First-principles data

When the (11-20) surface of GaCdAsS in R3m, #160 (slab thickness = 12.1 Å) is calculated with HSE06, the specific surface energy is 0.50 J/m2.